Within DFT-r2SCAN, In4GaAl3As8 (space group P-4m2) is found to have a density of 4.923 g/cm³, a mean distance to the nearest neighbour of 2.515 Å, a lattice constant a of 4.159 Å, a lattice constant c of 23.58 Å and a mean distance from the As site to its 4 nearest neighbours of 2.551 Å.